First-principles data

Task: estimate the r2SCAN result for B2 Cd2 O5 (P-1).
Answer: calculated density 5.14 g/cc, decomposition energy (negative if stable) -3 meV/atom and cohesive energy of the solid 5.25 eV per atom

Q: What does r2SCAN give for Li3 Nb1 O4 (I-42m)?
A: The calculated density is 3.26 g/cc, the decomposition energy (negative if stable) is 47 meV/atom and the cohesive energy of the solid is 5.40 eV per atom.

Q: What does r2SCAN give for Ca2 N2 Zn1 (I4/mmm)?
A: The magnetic moment is 0.00 μB/atom.

Task: estimate the r2SCAN result for B2 La1 N3 (Cm).
Answer: low-frequency dielectric constant 14.3